Simulation summary

compound  space group  measured  functional  result
CuRb₃Si₄  Pmmn  -  DFT (r2SCAN)  electron density of states mass 0.95 m_e; effective density of conduction states at 300 K 2.3e+19 per cm³; distance to the next conduction band 0.00 eV; hole mass 0.65 m_e; hole density of states mass 3.8 m_e; effective density of valence states at 300 K 1.8e+20 per cm³
KCdB3O6  C2/c  -  DFT (r2SCAN)  electron density of states mass 0.60 m_e; effective density of conduction states at 300 K 1.2e+19 per cm³; distance to the next conduction band 1.16 eV; hole mass 3.2 m_e; hole density of states mass 5.8 m_e; effective density of valence states at 300 K 3.5e+20 per cm³
BiGeF₇  P2₁  -  DFT (r2SCAN)  electron density of states mass 1.3 m_e; effective density of conduction states at 300 K 3.8e+19 per cm³; distance to the next conduction band 0.58 eV; hole mass 1.3 m_e; hole density of states mass 1.6 m_e; effective density of valence states at 300 K 5.2e+19 per cm³
Ti4Sn(PO4)6  R-3  -  DFT (r2SCAN)  electron density of states mass 22 m_e; effective density of conduction states at 300 K 2.5e+21 per cm³; distance to the next conduction band 0.00 eV; hole mass 7.3 m_e; hole density of states mass 4.6 m_e; effective density of valence states at 300 K 2.5e+20 per cm³
TiO₂ (titanium dioxide)  C2/m  TiO2 (anatase, I41/amd): hole mass 0.8 m_e  DFT (r2SCAN)  electron density of states mass 2.5 m_e; effective density of conduction states at 300 K 1e+20 per cm³; distance to the next conduction band 0.20 eV; hole mass 1.5 m_e; hole density of states mass 2.4 m_e; effective density of valence states at 300 K 9.5e+19 per cm³
V6O7F5  P1  -  r²SCAN+U  electron density of states mass 2.9 m_e; effective density of conduction states at 300 K 1.2e+20 per cm³; distance to the next conduction band of its spin 0.29 eV; distance to the conduction bottom of the other spin 1.27 eV; hole mass 5.7 m_e; hole density of states mass 3.5 m_e
KBeVSe3  Cmcm  -  DFT (r2SCAN)  electron density of states mass 2.9 m_e; effective density of conduction states at 300 K 1.2e+20 per cm³; distance to the next conduction band of its spin 1.00 eV; hole mass 1.1 m_e; hole density of states mass 2.3 m_e; effective density of valence states at 300 K 8.5e+19 per cm³
Gd2ReO5  P4/n  -  DFT (r2SCAN)  electron density of states mass 1.2 m_e; effective density of conduction states at 300 K 3.2e+19 per cm³; distance to the next conduction band of its spin 0.21 eV; hole mass 2.7 m_e; hole density of states mass 4.5 m_e; effective density of valence states at 300 K 2.4e+20 per cm³
ZnRb₂GeSe₄  I-42m  -  r²SCAN+rVV10  electron density of states mass 0.54 m_e; effective density of conduction states at 300 K 1e+19 per cm³; distance to the next conduction band 1.86 eV; hole mass 1.0 m_e; hole density of states mass 2.4 m_e; effective density of valence states at 300 K 9.4e+19 per cm³
PuCe₃O₄Cl₄  P4mm  -  r²SCAN+U  electron density of states mass 3.0 m_e; effective density of conduction states at 300 K 1.3e+20 per cm³; distance to the next conduction band of its spin 0.10 eV; distance to the conduction bottom of the other spin 1.10 eV; hole mass 25 m_e; hole density of states mass 12 m_e
PbNbF7  P21/m  -  DFT (r2SCAN)  electron density of states mass 13 m_e; effective density of conduction states at 300 K 1.2e+21 per cm³; distance to the next conduction band 0.00 eV; hole mass 2.7 m_e; hole density of states mass 4.4 m_e; effective density of valence states at 300 K 2.3e+20 per cm³
C₁₄H₁₈N₄  Pc  -  r²SCAN+rVV10  electron density of states mass 4.5 m_e; effective density of conduction states at 300 K 2.4e+20 per cm³; distance to the next conduction band 0.06 eV; hole mass 11 m_e; hole density of states mass 7.2 m_e; effective density of valence states at 300 K 4.8e+20 per cm³
Tl₂SiSe₃  P-1  -  r²SCAN+rVV10  electron density of states mass 0.81 m_e; effective density of conduction states at 300 K 1.8e+19 per cm³; distance to the next conduction band 0.66 eV; hole mass 0.83 m_e; hole density of states mass 1.6 m_e; effective density of valence states at 300 K 4.9e+19 per cm³
MoW₂Te₆  P3m1  -  r²SCAN+rVV10  electron density of states mass 2.8 m_e; effective density of conduction states at 300 K 1.2e+20 per cm³; distance to the next conduction band 0.13 eV; hole mass 0.84 m_e; hole density of states mass 1.5 m_e; effective density of valence states at 300 K 4.5e+19 per cm³
InBO2  P41  -  DFT (r2SCAN)  electron density of states mass 1.3 m_e; effective density of conduction states at 300 K 3.8e+19 per cm³; distance to the next conduction band 0.17 eV; hole mass 4.8 m_e; hole density of states mass 10 m_e; effective density of valence states at 300 K 8.1e+20 per cm³
NbSeS  R3m  -  r²SCAN+rVV10  electron density of states mass 7.2 m_e; effective density of conduction states at 300 K 4.9e+20 per cm³; distance to the next conduction band of its spin 0.10 eV; hole mass 3.1 m_e; hole density of states mass 7.7 m_e; effective density of valence states at 300 K 5.3e+20 per cm³
VZrRbF₇  Cmcm  -  r²SCAN+U  electron density of states mass 20 m_e; effective density of conduction states at 300 K 2.2e+21 per cm³; distance to the next conduction band of its spin 0.01 eV; hole mass 11 m_e; hole density of states mass 14 m_e; effective density of valence states at 300 K 1.4e+21 per cm³
VCuRb₂Se₄  Fddd  -  r²SCAN+rVV10  electron density of states mass 4.5 m_e; effective density of conduction states at 300 K 2.4e+20 per cm³; distance to the next conduction band 0.00 eV; hole mass 1.8 m_e; hole density of states mass 4.9 m_e; effective density of valence states at 300 K 2.7e+20 per cm³
BaSr5Te6  C2/m  -  r²SCAN+rVV10  electron density of states mass 0.92 m_e; effective density of conduction states at 300 K 2.2e+19 per cm³; distance to the next conduction band 0.42 eV; hole mass 0.67 m_e; hole density of states mass 1.3 m_e; effective density of valence states at 300 K 3.6e+19 per cm³
CuGa2Te3I  Cm  -  r²SCAN+rVV10  electron density of states mass 0.56 m_e; effective density of conduction states at 300 K 1e+19 per cm³; distance to the next conduction band 0.14 eV; hole mass 0.51 m_e; hole density of states mass 1.6 m_e; effective density of valence states at 300 K 4.9e+19 per cm³
Zn₃Co₃As₄O₁₆  P2₁/c  -  r²SCAN+U  electron density of states mass 0.39 m_e; effective density of conduction states at 300 K 6.1e+18 per cm³; distance to the next conduction band of its spin 0.41 eV; hole mass 27 m_e; hole density of states mass 14 m_e; effective density of valence states at 300 K 1.3e+21 per cm³
C₃₂H₁₆Cl₂N₈Sn  P-1  -  r²SCAN+rVV10  electron density of states mass 4.3 m_e; effective density of conduction states at 300 K 2.3e+20 per cm³; distance to the next conduction band 0.06 eV; hole mass 2.4 m_e; hole density of states mass 2.4 m_e; effective density of valence states at 300 K 9.6e+19 per cm³
TlSbF₄  P2₁/c  -  DFT (r2SCAN)  electron density of states mass 2.4 m_e; effective density of conduction states at 300 K 9.6e+19 per cm³; distance to the next conduction band 0.00 eV; hole mass 2.9 m_e; hole density of states mass 2.9 m_e; effective density of valence states at 300 K 1.3e+20 per cm³
PaNa₃Cl₇  Cm  -  r²SCAN+rVV10  electron density of states mass 21 m_e; effective density of conduction states at 300 K 2.3e+21 per cm³; distance to the next conduction band of its spin 0.00 eV; distance to the conduction bottom of the other spin 0.45 eV; hole density of states mass 25 m_e; effective density of valence states at 300 K 3.1e+21 per cm³
MnPdO4  P21/c  -  r²SCAN+U  electron density of states mass 0.99 m_e; effective density of conduction states at 300 K 2.5e+19 per cm³; distance to the next conduction band of its spin 0.10 eV; hole mass 5.5 m_e; hole density of states mass 9.8 m_e; effective density of valence states at 300 K 7.7e+20 per cm³
LuOF (lutetium oxyfluoride)  P2₁/c  -  DFT (r2SCAN)  electron density of states mass 0.47 m_e; effective density of conduction states at 300 K 8.1e+18 per cm³; distance to the next conduction band 1.02 eV; hole mass 2.1 m_e; hole density of states mass 11 m_e; effective density of valence states at 300 K 9.6e+20 per cm³
Ta₂CrO₅N  Pmn2₁  -  r²SCAN+U  electron density of states mass 1.2 m_e; effective density of conduction states at 300 K 3.4e+19 per cm³; distance to the next conduction band of its spin 0.16 eV; hole mass 5.9 m_e; hole density of states mass 7.2 m_e; effective density of valence states at 300 K 4.9e+20 per cm³
Dy₂NdCs₃Te₆  C2/m  -  r²SCAN+rVV10  electron density of states mass 1.2 m_e; effective density of conduction states at 300 K 3.3e+19 per cm³; distance to the next conduction band 0.27 eV; hole mass 0.54 m_e; hole density of states mass 1.1 m_e; effective density of valence states at 300 K 2.8e+19 per cm³
SnHgS  P3m1  -  r²SCAN+rVV10  electron density of states mass 0.81 m_e; effective density of conduction states at 300 K 1.8e+19 per cm³; distance to the next conduction band 1.67 eV; hole mass 0.38 m_e; hole density of states mass 1.9 m_e; effective density of valence states at 300 K 6.3e+19 per cm³
C₁₃H₁₃ClCuN₂O₂  P-1  -  r²SCAN+rVV10  electron density of states mass 14 m_e; effective density of conduction states at 300 K 1.3e+21 per cm³; distance to the next conduction band of its spin 0.18 eV; hole mass 42 m_e; hole density of states mass 15 m_e; effective density of valence states at 300 K 1.5e+21 per cm³
Al₂Se₂S  I4₁md  -  r²SCAN+rVV10  electron density of states mass 0.40 m_e; effective density of conduction states at 300 K 6.4e+18 per cm³; distance to the next conduction band 0.52 eV; hole mass 0.67 m_e; hole density of states mass 2.8 m_e; effective density of valence states at 300 K 1.2e+20 per cm³
ZnS (zinc sulphide)  P3m1  ZnS (wurtzite, P63mc): hole mass 0.6 m_e  DFT (r2SCAN)  electron density of states mass 0.20 m_e; effective density of conduction states at 300 K 2.3e+18 per cm³; distance to the next conduction band 0.02 eV; hole mass 1.3 m_e; hole density of states mass 1.8 m_e; effective density of valence states at 300 K 6e+19 per cm³